We ran GGA-PBE on zinc-blende InSb (F-43m) (+2% biaxial strain in the (111) plane, other dimensions held) and found that its frequency of the lowest Γ-point optical mode (negative values denote imaginary frequencies) is 155.2 1/cm.
When orthorhombic ordered In₀.₂₅Al₀.₇₅Sb (Amm2) is calculated with GGA-PBE, the frequency of the lowest Γ-point optical mode (negative values denote imaginary frequencies) is 38.34 1/cm.
When orthorhombic GaB₃N₃As (Pmm2) is calculated with GFN1-xTB (tight binding), the frequency of the lowest Γ-point optical mode (negative values denote imaginary frequencies) is -139.9 1/cm.
We ran PET-OMat-S (machine-learned potential) on rhombohedral SrTiNi₂Sb₂ (strontium titanium nickel antimonide) (R3m) and found that its frequency of the lowest Γ-point optical mode (negative values denote imaginary frequencies) is 74.23 1/cm.